cadmium(II) bromide (CdBr2) (No. 186), freestanding sheet, 4 layers / r2SCAN+D3(BJ) / me* 0.30 mₑ